Compound	System	Theory	Remark	Result
gaseous NbOF3	name: trifluorooxoniobium	G0W0@ωB97X-D3(BJ)//ωB97X-D3(BJ)	not checked against measurements	binding energy of occupied level 7, counted from the highest, with levels of like energy grouped 27.9 eV; binding energy of occupied level 8, counted from the highest, with levels of like energy grouped 36.8 eV
gaseous NiFCl	name: chlorofluoronickel	G0W0@ωB97X-D3(BJ)//ωB97X-D3(BJ)	not checked against measurements	binding energy of occupied level 7, counted from the highest, with levels of like energy grouped 14.2 eV; binding energy of occupied level 8, counted from the highest, with levels of like energy grouped 14.4 eV; binding energy of occupied level 9, counted from the highest, with levels of like energy grouped 15.1 eV; binding energy of occupied level 10, counted from the highest, with levels of like energy grouped 16.5 eV; binding energy of occupied level 11, counted from the highest, with levels of like energy grouped 16.8 eV; binding energy of occupied level 12, counted from the highest, with levels of like energy grouped 17.1 eV
gaseous TaOF2	name: difluorooxotantalum	G0W0@ωB97X-D3(BJ)//ωB97X-D3(BJ)	not checked against measurements	binding energy of occupied level 7, counted from the highest, with levels of like energy grouped 16.7 eV; binding energy of occupied level 8, counted from the highest, with levels of like energy grouped 17.2 eV; binding energy of occupied level 9, counted from the highest, with levels of like energy grouped 28.0 eV; binding energy of occupied level 10, counted from the highest, with levels of like energy grouped 36.6 eV; binding energy of occupied level 11, counted from the highest, with levels of like energy grouped 37.1 eV
gaseous Mo(EtCp)	name: (ethylcyclopentadienyl)molybdenum	G0W0@ωB97X-D3(BJ)//ωB97X-D3(BJ)	not checked against measurements	binding energy of occupied level 7, counted from the highest, with levels of like energy grouped 9.2 eV; binding energy of occupied level 8, counted from the highest, with levels of like energy grouped 9.5 eV; binding energy of occupied level 9, counted from the highest, with levels of like energy grouped 12.1 eV; binding energy of occupied level 10, counted from the highest, with levels of like energy grouped 12.4 eV; binding energy of occupied level 11, counted from the highest, with levels of like energy grouped 12.9 eV; binding energy of occupied level 12, counted from the highest, with levels of like energy grouped 13.1 eV
gaseous SO2Cl2	name: sulfuryl chloride	G0W0@ωB97X-D3(BJ)//ωB97X-D3(BJ)	-	binding energy of occupied level 7, counted from the highest, with levels of like energy grouped 14.5 eV; binding energy of occupied level 8, counted from the highest, with levels of like energy grouped 17.2 eV; binding energy of occupied level 9, counted from the highest, with levels of like energy grouped 18.0 eV; binding energy of occupied level 10, counted from the highest, with levels of like energy grouped 18.6 eV
gaseous Zr(NH2)	name: amidozirconium	G0W0@ωB97X-D3(BJ)//ωB97X-D3(BJ)	not checked against measurements; a ground state's spin is unsure	binding energy of occupied level 7, counted from the highest, with levels of like energy grouped 26.0 eV; binding energy of occupied level 8, counted from the highest, with levels of like energy grouped 36.6 eV; binding energy of occupied level 9, counted from the highest, with levels of like energy grouped 37.6 eV
gaseous NiCl2(AsH3)	name: (arsine)dichloronickel	G0W0@ωB97X-D3(BJ)//ωB97X-D3(BJ)	not checked against measurements	binding energy of occupied level 7, counted from the highest, with levels of like energy grouped 11.3 eV; binding energy of occupied level 8, counted from the highest, with levels of like energy grouped 11.4 eV; binding energy of occupied level 9, counted from the highest, with levels of like energy grouped 11.4 eV; binding energy of occupied level 10, counted from the highest, with levels of like energy grouped 11.7 eV; binding energy of occupied level 11, counted from the highest, with levels of like energy grouped 12.0 eV; binding energy of occupied level 12, counted from the highest, with levels of like energy grouped 12.0 eV
gaseous AsMe2(SMe)	name: (methanethiolato)dimethylarsine	G0W0@ωB97X-D3(BJ)//ωB97X-D3(BJ)	-	binding energy of occupied level 7, counted from the highest, with levels of like energy grouped 14.7 eV; binding energy of occupied level 8, counted from the highest, with levels of like energy grouped 14.9 eV; binding energy of occupied level 9, counted from the highest, with levels of like energy grouped 17.5 eV
gaseous Nb(NtBu)F	name: (tert-butylimido)fluoroniobium	G0W0@ωB97X-D3(BJ)//ωB97X-D3(BJ)	not checked against measurements	binding energy of occupied level 7, counted from the highest, with levels of like energy grouped 13.1 eV; binding energy of occupied level 8, counted from the highest, with levels of like energy grouped 13.8 eV; binding energy of occupied level 9, counted from the highest, with levels of like energy grouped 13.9 eV; binding energy of occupied level 10, counted from the highest, with levels of like energy grouped 13.9 eV; binding energy of occupied level 11, counted from the highest, with levels of like energy grouped 13.9 eV; binding energy of occupied level 12, counted from the highest, with levels of like energy grouped 14.0 eV
gaseous VI3	name: vanadium triiodide	G0W0@ωB97X-D3(BJ)//ωB97X-D3(BJ)	not checked against measurements	binding energy of occupied level 7, counted from the highest, with levels of like energy grouped 10.6 eV; binding energy of occupied level 8, counted from the highest, with levels of like energy grouped 10.6 eV; binding energy of occupied level 9, counted from the highest, with levels of like energy grouped 11.1 eV; binding energy of occupied level 10, counted from the highest, with levels of like energy grouped 11.1 eV; binding energy of occupied level 11, counted from the highest, with levels of like energy grouped 11.3 eV; binding energy of occupied level 12, counted from the highest, with levels of like energy grouped 11.4 eV
gaseous RuH(PF3)4	name: hydridotetrakis(trifluorophosphine)ruthenium	G0W0@ωB97X-D3(BJ)//ωB97X-D3(BJ)	not checked against measurements	binding energy of occupied level 7, counted from the highest, with levels of like energy grouped 11.3 eV; binding energy of occupied level 8, counted from the highest, with levels of like energy grouped 12.8 eV; binding energy of occupied level 9, counted from the highest, with levels of like energy grouped 13.7 eV; binding energy of occupied level 10, counted from the highest, with levels of like energy grouped 14.1 eV; binding energy of occupied level 11, counted from the highest, with levels of like energy grouped 14.2 eV; binding energy of occupied level 12, counted from the highest, with levels of like energy grouped 14.7 eV
gaseous SeCl2	name: selenium dichloride	G0W0@ωB97X-D3(BJ)//ωB97X-D3(BJ)	not checked against measurements	binding energy of occupied level 7, counted from the highest, with levels of like energy grouped 21.5 eV; binding energy of occupied level 8, counted from the highest, with levels of like energy grouped 25.7 eV; binding energy of occupied level 9, counted from the highest, with levels of like energy grouped 27.2 eV
gaseous GeCl3(NiPr2)	name: trichloro(diisopropylamino)germane	G0W0@ωB97X-D3(BJ)//ωB97X-D3(BJ)	-	binding energy of occupied level 7, counted from the highest, with levels of like energy grouped 12.5 eV; binding energy of occupied level 8, counted from the highest, with levels of like energy grouped 12.7 eV; binding energy of occupied level 9, counted from the highest, with levels of like energy grouped 13.1 eV; binding energy of occupied level 10, counted from the highest, with levels of like energy grouped 13.9 eV; binding energy of occupied level 11, counted from the highest, with levels of like energy grouped 14.1 eV; binding energy of occupied level 12, counted from the highest, with levels of like energy grouped 14.5 eV
gaseous BMe2I	name: iododimethylborane	G0W0@ωB97X-D3(BJ)//ωB97X-D3(BJ)	-	binding energy of occupied level 7, counted from the highest, with levels of like energy grouped 15.0 eV; binding energy of occupied level 8, counted from the highest, with levels of like energy grouped 15.6 eV
gaseous HfCl2(OH)	name: dichloro(hydroxo)hafnium	G0W0@ωB97X-D3(BJ)//ωB97X-D3(BJ)	not checked against measurements	binding energy of occupied level 7, counted from the highest, with levels of like energy grouped 13.4 eV; binding energy of occupied level 8, counted from the highest, with levels of like energy grouped 17.9 eV; binding energy of occupied level 9, counted from the highest, with levels of like energy grouped 24.5 eV; binding energy of occupied level 10, counted from the highest, with levels of like energy grouped 30.9 eV
gaseous ZrCl3(O2CH)	name: trichloro(formato)zirconium	G0W0@ωB97X-D3(BJ)//ωB97X-D3(BJ)	not checked against measurements	binding energy of occupied level 7, counted from the highest, with levels of like energy grouped 13.0 eV; binding energy of occupied level 8, counted from the highest, with levels of like energy grouped 13.3 eV; binding energy of occupied level 9, counted from the highest, with levels of like energy grouped 13.5 eV; binding energy of occupied level 10, counted from the highest, with levels of like energy grouped 13.8 eV; binding energy of occupied level 11, counted from the highest, with levels of like energy grouped 16.8 eV; binding energy of occupied level 12, counted from the highest, with levels of like energy grouped 17.7 eV
gaseous Hf(GeH3)(NMe2)3	name: tris(dimethylamido)(germyl)hafnium	G0W0@ωB97X-D3(BJ)//ωB97X-D3(BJ)	not checked against measurements	binding energy of occupied level 7, counted from the highest, with levels of like energy grouped 14.0 eV; binding energy of occupied level 8, counted from the highest, with levels of like energy grouped 15.2 eV; binding energy of occupied level 9, counted from the highest, with levels of like energy grouped 15.5 eV; binding energy of occupied level 10, counted from the highest, with levels of like energy grouped 15.6 eV; binding energy of occupied level 11, counted from the highest, with levels of like energy grouped 16.2 eV; binding energy of occupied level 12, counted from the highest, with levels of like energy grouped 16.8 eV
gaseous GeH2F2	name: difluorogermane	G0W0@ωB97X-D3(BJ)//ωB97X-D3(BJ)	-	binding energy of occupied level 7, counted from the highest, with levels of like energy grouped 16.5 eV
gaseous TaCl4Br	name: bromotetrachlorotantalum	G0W0@ωB97X-D3(BJ)//ωB97X-D3(BJ)	not checked against measurements	binding energy of occupied level 7, counted from the highest, with levels of like energy grouped 13.7 eV; binding energy of occupied level 8, counted from the highest, with levels of like energy grouped 13.9 eV; binding energy of occupied level 9, counted from the highest, with levels of like energy grouped 14.3 eV; binding energy of occupied level 10, counted from the highest, with levels of like energy grouped 14.9 eV; binding energy of occupied level 11, counted from the highest, with levels of like energy grouped 24.7 eV; binding energy of occupied level 12, counted from the highest, with levels of like energy grouped 24.9 eV
gaseous C6H6	name: benzene	G0W0@ωB97X-D3(BJ)//ωB97X-D3(BJ)	-	binding energy of occupied level 7, counted from the highest, with levels of like energy grouped 17.6 eV; binding energy of occupied level 8, counted from the highest, with levels of like energy grouped 19.8 eV
gaseous PtCp(OH)	name: (cyclopentadienyl)(hydroxo)platinum	G0W0@ωB97X-D3(BJ)//ωB97X-D3(BJ)	not checked against measurements	binding energy of occupied level 7, counted from the highest, with levels of like energy grouped 12.2 eV; binding energy of occupied level 8, counted from the highest, with levels of like energy grouped 13.6 eV; binding energy of occupied level 9, counted from the highest, with levels of like energy grouped 14.0 eV; binding energy of occupied level 10, counted from the highest, with levels of like energy grouped 14.1 eV; binding energy of occupied level 11, counted from the highest, with levels of like energy grouped 15.0 eV; binding energy of occupied level 12, counted from the highest, with levels of like energy grouped 16.0 eV
gaseous Hf(NH2)(NMe2)2	name: amidobis(dimethylamido)hafnium	G0W0@ωB97X-D3(BJ)//ωB97X-D3(BJ)	not checked against measurements	binding energy of occupied level 7, counted from the highest, with levels of like energy grouped 12.7 eV; binding energy of occupied level 8, counted from the highest, with levels of like energy grouped 12.9 eV; binding energy of occupied level 9, counted from the highest, with levels of like energy grouped 13.2 eV; binding energy of occupied level 10, counted from the highest, with levels of like energy grouped 13.8 eV; binding energy of occupied level 11, counted from the highest, with levels of like energy grouped 15.0 eV; binding energy of occupied level 12, counted from the highest, with levels of like energy grouped 15.3 eV
gaseous RuH(hfac)(CO)2	name: dicarbonyl(hexafluoroacetylacetonato)hydridoruthenium	G0W0@ωB97X-D3(BJ)//ωB97X-D3(BJ)	not checked against measurements	binding energy of occupied level 7, counted from the highest, with levels of like energy grouped 14.4 eV; binding energy of occupied level 8, counted from the highest, with levels of like energy grouped 14.9 eV; binding energy of occupied level 9, counted from the highest, with levels of like energy grouped 15.0 eV; binding energy of occupied level 10, counted from the highest, with levels of like energy grouped 15.5 eV; binding energy of occupied level 11, counted from the highest, with levels of like energy grouped 15.6 eV; binding energy of occupied level 12, counted from the highest, with levels of like energy grouped 15.8 eV
gaseous PMe2(SMe)	name: (methanethiolato)dimethylphosphine	G0W0@ωB97X-D3(BJ)//ωB97X-D3(BJ)	-	binding energy of occupied level 7, counted from the highest, with levels of like energy grouped 14.8 eV; binding energy of occupied level 8, counted from the highest, with levels of like energy grouped 15.1 eV; binding energy of occupied level 9, counted from the highest, with levels of like energy grouped 17.4 eV